Simulation summary

| formula | theory | remark | result |
|---|---|---|---|
| Si3Ge (110) (P-4m2) [diamond structure (100)]/ZnO (11-20) (P63mc) stack | r2SCAN+rVV10 with HSE06 band edges | - | VBO (Si3Ge − ZnO) 2.18 eV; CBO (Si3Ge − ZnO) 0.487 eV |
| P-6m2 ZrTe(10-10) on P42/mnm FeGa3(001) | r2SCAN+rVV10 | - | d_min (film–substrate) 2.76 Å; interface dipole potential 0.545 eV |
| ZnPtF6 (01-12) (R-3)/SiC (110) (F-43m) stack | r2SCAN+rVV10 with HSE06 band edges | - | VBO (ZnPtF6 − SiC) -1.48 eV; CBO (ZnPtF6 − SiC) 0.566 eV |
| Au(111) on ZrO2(100) (polar orthorhombic hafnia structure) | r2SCAN+rVV10 | this method failed a lab check: a work of adhesion's change between two substrates | interfacial work of separation 0.640 J m-2; min(W_sep, 2γ_metal) 0.635 J m-2; angle of contact 119 ° |